[r²SCAN] MgAgAs-type YAuPb: density = 10.43 g/cm³, energy above competing phases = -97 meV/atom, cohesive energy = 4.28 eV/atom, states at Fermi level = 0.03 per eV per atom
[r²SCAN] Mg6In2N [P4/mmm]: lowest optical vibration at Γ = 90 cm⁻¹, highest vibration at Γ, without the longitudinal shift = 517 cm⁻¹
[HSE06] KHoTe4 [P4/nbm] (remark: 4f levels left out): calculated band gap = 0.63 eV
[r²SCAN] Y4Pt3 [I-43d]: shear modulus = 13 GPa, Young's modulus = 38 GPa
[r²SCAN] ScPd2In2 [P-3m1], v_{Sc}× defect: change of the net moment by a vacancy = 0.00 μB
[r2SCAN+rVV10] L12 NbZn3 [Pm-3m], face: (1 0 0), rich: Zn: surface energy of the lowest termination of (100) at the Zn-rich limit = 1.43 J/m², work function of the lowest termination of (100) at the Zn-rich limit = 4.17 eV
[r²SCAN] Ac3P2S(010) [Immm]: surface energy = 0.65 J/m²
[r2SCAN+rVV10] kesterite copper zinc tin selenide(102): surface energy = 0.61 J/m²
[the study of adsorption in the RPA (on RPBE's orbitals and structures)] Sm3Ir4Si4(001) [Immm]: energy of CO on one atom less that at its best other site, in the RPA = 0.19 eV
[r2SCAN, against HSE06's band edges] wurtzite-stannite Cu2HgGeS4, O_{i} defect: defect's acceptor level, above the valence-band top = 1.11 eV, defect's deepest level, from the nearer band edge = 0.07 eV
[HSE06] CsBi4Se7 [C2/m]: calculated least direct gap = 1.50 eV, calculated band gap with spin-orbit coupling = 0.96 eV
[r²SCAN] ScRh36Sn23 [R3]: volume = 17.8 Å³ per atom
[HSE06] NaTlO [C2/m]: calculated least direct gap = 1.80 eV, calculated band gap with spin-orbit coupling = 1.26 eV
[r2SCAN+U] AcVO3 [Imma]: volume = 12.6 Å³ per atom
[r²SCAN] Zr3GeC [Cmcm]: shear modulus = 96 GPa, Young's modulus = 237 GPa
[r²SCAN] tetragonal sodium tetrathiophosphate: energy of formation = -1.06 eV per atom